Calculated properties

Formula & Symmetry & Case & Theory & Result \\
\hline
Au3Cu2 & Immm & - & MVS & density of states N(E) averaged over approximately E$_{F}$ ± 0.2 eV 0.251 states/eV per atom \\
AuCu$_{2}$PSe$_{4}$ & I$\bar{4}$2m, no. 121 & same cell size and shape as AgCu$_{2}$PSe$_{4}$ & DFT-r2SCAN & mean distance to the closest neighbouring atom 2.356 Å; average Au-site bond length (4 nearest neighbors) 2.626 Å \\
Zr2Al & I4/mcm & +4.5% uniaxial strain along [100] & MACE-MPA-0 (machine-learned potential) & average volume per atom 21.0 Å³/atom \\
Ga2Te2BrI & Cm & - & HSE06+D3 & average volume per atom 35.8 Å³/atom \\